Computed values

According to GAM, Mn3FePt4 [P2/m] (remark: doubtful: it includes the strain energy of another functional's geometry) has a formation enthalpy of -0.39 eV atom⁻¹.

At the RPA@r²SCAN level, CuRhTi [Cmcm, orthorhombic] (remark: doubtful: it includes the strain energy of another functional's geometry) shows a formation enthalpy of -0.48 eV atom⁻¹.